{"compound": "SiH3CH3* on Si-terminated tetragonal WSi2(112) with Br* preadsorbed at 6.4 nm⁻²", "system": "1.24 nm² surface supercell", "method": "rev-vdW-DF2", "remark": "the surface itself rearranges; the layer has a lower arrangement that the search missed", "net charge of the adsorbed species by Bader analysis [e]": 0.00, "adsorption-induced work function shift Δφ [eV]": 0.00, "top harmonic vibrational frequency of the adsorbed species [cm^-1]": 3024}
{"compound": "ZnEt2 adsorbed on bare β-Si3N4(10-10)", "system": "not dissociated, surface concentration 0.76E14 cm-2", "method": "r2SCAN+rVV10", "remark": "at best metastable, as a reacted form is lower in r2SCAN+rVV10", "net charge of the adsorbed species by Bader partitioning [e]": -0.02, "adsorption-induced vacuum level shift [eV]": -0.08}
{"compound": "Al(CH3)3 adsorbed on Mo(321) precovered with 3.6 N(CH3)2 per nm²", "system": "1.11 nm² cell", "method": "rev-vdW-DF2", "remark": "the layer rearranges into a higher form than its reference, and a lower one may exist; an adsorbed state may be short-lived; it may split as it lands", "net charge of the adsorbed species by Bader analysis [e]": -0.35, "adsorption-induced work function shift Δφ [eV]": 0.06, "top harmonic vibrational frequency of the adsorbed species [cm^-1]": 3060}
{"compound": "CH3 adsorbate on the CoAl(110) slab with mixed Al–Co termination and a pre-existing adlayer of 4.4 AlCl units per nm²", "system": "0.91 nm² surface supercell", "method": "rev-vdW-DF2", "net charge of the adsorbed species by Bader analysis [e]": -0.55, "adsorption-induced work function shift Δφ [eV]": -0.21, "top harmonic vibrational frequency of the adsorbed species [cm^-1]": 2865}
{"compound": "atomic Cl on Si-terminated NbSi2(10-12) with 9.1 Cl per nm² preadsorbed", "system": "1.53 nm² surface supercell", "method": "rev-vdW-DF2", "remark": "the surface itself rearranges; the layer rearranges into a higher form than its reference, and a lower one may exist; the layer has a lower arrangement that the search missed; the search may have missed a lower arrangement of the layer; may include a further rebuilding of the surface", "net charge of the adsorbed species by Bader analysis [e]": -0.71, "adsorption-induced work function shift Δφ [eV]": -0.02, "top harmonic vibrational frequency of the adsorbed species [cm^-1]": 342}
{"compound": "SiH2CH3 adsorbed on Mo-precovered (17.7 nm⁻²) Si-terminated Mo3Si(110)", "system": "1.35 nm² surface supercell", "method": "rev-vdW-DF2", "remark": "an adsorbed state may be short-lived", "net charge of the adsorbed species by Bader analysis [e]": -0.38, "adsorption-induced work function shift Δφ [eV]": 0.11, "top harmonic vibrational frequency of the adsorbed species [cm^-1]": 3010}
{"compound": "InMe3 adsorbed on bare TiC(100)", "system": "coverage 0.82 per nm², intact", "method": "r2SCAN+rVV10", "remark": "at best metastable, as a reacted form is lower in r2SCAN+rVV10", "net charge of the adsorbed species by Bader partitioning [e]": -0.16, "ΔWF on adsorption [eV]": 0.09}
{"compound": "CH3O adsorbed on Ru(10-15) precovered with 8.9 CO per nm²", "system": "1.35 nm² cell", "method": "rev-vdW-DF2", "remark": "the layer rearranges into a higher form than its reference, and a lower one may exist; the search may have missed a lower arrangement of the layer", "net charge of the adsorbed species by Bader analysis [e]": -0.34, "adsorption-induced work function shift Δφ [eV]": -0.45, "top harmonic vibrational frequency of the adsorbed species [cm^-1]": 3052}
{"compound": "MoCl5/Ti(0001), clean surface", "system": "not dissociated, surface concentration 0.84E14 cm-2", "method": "r2SCAN+rVV10", "remark": "the slab's magnetism is unchecked; the slab's magnetism is probably much exaggerated; at best metastable, as a reacted form is lower in r2SCAN+rVV10; some Bader basins are ill defined", "net charge of the adsorbed species by Bader partitioning [e]": -3.11}
{"compound": "SiH2I2 adsorbed on Ni-terminated δ-Ni2Si(100) (axes b < a < c) precovered with 13.4 Si per nm²", "system": "1.05 nm² cell", "method": "rev-vdW-DF2", "net charge of the adsorbed species by Bader analysis [e]": 0.02, "adsorption-induced work function shift Δφ [eV]": -0.37, "top harmonic vibrational frequency of the adsorbed species [cm^-1]": 2193}
{"compound": "Si2Cl6/NiSi2(111) (Si termination, CH2CHCH2 precoverage 5.2 nm⁻²)", "system": "1.15 nm² surface supercell", "method": "rev-vdW-DF2", "remark": "the surface itself rearranges; the layer has a lower arrangement that the search missed; the search may have missed a lower arrangement of the layer", "net charge of the adsorbed species by Bader analysis [e]": -0.01, "adsorption-induced work function shift Δφ [eV]": 0.00, "top harmonic vibrational frequency of the adsorbed species [cm^-1]": 584}
{"compound": "atomic I adsorbed on Si-terminated C54-TiSi2(111) precovered with 5.9 I per nm²", "system": "1.36 nm² surface supercell", "method": "rev-vdW-DF2", "remark": "the surface itself rearranges; the layer has a lower arrangement that the search missed", "net charge of the adsorbed species by Bader analysis [e]": -0.37, "adsorption-induced work function shift Δφ [eV]": -0.08, "top harmonic vibrational frequency of the adsorbed species [cm^-1]": 107}
{"compound": "CH3O adsorbed on Ir(111) precovered with 3.1 acac per nm²", "system": "1.61 nm² cell, acac: acetylacetonate", "method": "rev-vdW-DF2", "remark": "the layer has a lower arrangement that the search missed; the search may have missed a lower arrangement of the layer", "net charge of the adsorbed species by Bader analysis [e]": -0.49, "adsorption-induced work function shift Δφ [eV]": 0.03, "top harmonic vibrational frequency of the adsorbed species [cm^-1]": 2857}
{"compound": "atomic Cl adsorbed on Si-terminated MnP-type RhSi(011) (axes b < a < c) precovered with 7.6 Cl per nm²", "system": "1.58 nm² surface supercell", "method": "rev-vdW-DF2", "net charge of the adsorbed species by Bader analysis [e]": -0.68, "adsorption-induced work function shift Δφ [eV]": 0.02, "top harmonic vibrational frequency of the adsorbed species [cm^-1]": 338}
{"compound": "SiH2CH3 adsorbed on Ru/Si-terminated CsCl-type RuSi(110) precovered with 2.1 tmm per nm²", "system": "0.97 nm² cell, tmm: trimethylenemethane", "method": "rev-vdW-DF2", "net charge of the adsorbed species by Bader analysis [e]": 0.09, "adsorption-induced work function shift Δφ [eV]": -0.17, "top harmonic vibrational frequency of the adsorbed species [cm^-1]": 3063}
{"compound": "N2H4 adsorbed at the hydroxylated (111) facet of bixbyite-structured In2O3 bearing 3.4 bridging OH groups per nm²", "system": "not dissociated, surface concentration 0.56E14 cm-2", "method": "r2SCAN+rVV10", "net charge of the adsorbed species by Bader partitioning [e]": 0.12, "adsorption-induced vacuum level shift [eV]": -0.45}
{"compound": "N2O adsorbed on bare bixbyite-structured Y2O3(111)", "system": "not dissociated, surface concentration 0.52E14 cm-2", "method": "r2SCAN+rVV10", "net charge of the adsorbed species by Bader partitioning [e]": -0.03, "adsorption-induced vacuum level shift [eV]": -0.10}
{"compound": "MeOH adsorbed on Ge(100)-(2×1), with one SH and one H on each dimer, and every SH on the same side of the row", "system": "not dissociated, surface concentration 0.78E14 cm-2", "method": "r2SCAN+rVV10", "net charge of the adsorbed species by Bader partitioning [e]": -0.02, "adsorption-induced vacuum level shift [eV]": -0.23}
{"compound": "CH3CH(CH2)CH3 adsorbed on Al/Cu-terminated η2-CuAl(001) (axes b < c < a)", "method": "rev-vdW-DF2", "net charge of the adsorbed species by Bader analysis [e]": -0.75, "Δφ on adsorption at 1.23 nm² per adsorbate [eV]": -0.04, "top harmonic vibrational frequency of the adsorbed species [cm^-1]": 2994}
{"compound": "CHCHCH on Pt(111)", "method": "rev-vdW-DF2", "net charge of the adsorbed species by Bader analysis [e]": -0.10, "Δφ on adsorption at 1.29 nm² per adsorbate [eV]": -0.60, "top harmonic vibrational frequency of the adsorbed species [cm^-1]": 3012}
{"compound": "MoO2Cl2/Si(111)-(2×2) adatom/rest-atom reconstruction (bare)", "system": "not dissociated, surface concentration 0.65E14 cm-2", "method": "r2SCAN+rVV10", "remark": "not fully relaxed; at best metastable, as a reacted form is lower in r2SCAN+rVV10", "net charge of the adsorbed species by Bader partitioning [e]": -1.87, "adsorption-induced vacuum level shift [eV]": 0.74, "size of the Hirshfeld-partitioned spin moment on the adsorbed species [Bohr magnetons]": 1.84}
{"compound": "atomic H adsorbed on Si-terminated IrSi(011) (axes b < a < c) precovered with 5.1 F per nm²", "system": "1.57 nm² cell", "method": "rev-vdW-DF2", "net charge of the adsorbed species by Bader analysis [e]": -0.03, "adsorption-induced work function shift Δφ [eV]": -0.03, "top harmonic vibrational frequency of the adsorbed species [cm^-1]": 2132}
{"compound": "RuCp2 adsorbed on GaN(10-10), with one OH on each top Ga and one H on each top N", "system": "not dissociated, surface concentration 1.01E14 cm-2", "method": "r2SCAN+rVV10", "net charge of the adsorbed species by Bader partitioning [e]": 0.02, "adsorption-induced vacuum level shift [eV]": -0.38}
{"compound": "AlCl3 adsorbed on F-precovered (8.6 nm⁻²) Al-terminated Al3Ta(110)", "system": "1.4 nm² surface supercell", "method": "rev-vdW-DF2", "remark": "the surface itself rearranges", "net charge of the adsorbed species by Bader analysis [e]": 0.00, "adsorption-induced work function shift Δφ [eV]": 0.27, "top harmonic vibrational frequency of the adsorbed species [cm^-1]": 585}